YbPt5 in Cm, +2% biaxial strain in the (001) plane | r2SCAN | density of states within about 0.2 eV of the Fermi energy: 0.799 states/eV per atom